Calculated properties

Task: estimate the LAK on r²SCAN geometries result for a Ga atom (bonded to 4 O at 1.83 to 1.91 Å) (the higher in coupling of 2 such) in InGaZnO4 quenched into the amorphous state at 270 K ps⁻¹ (non-defective cell, melt-quench realization 7) (remark: such values missed their lab check; a learned potential made the glass).
Answer: ⁷¹Ga quadrupolar coupling constant C_Q 20.2 MHz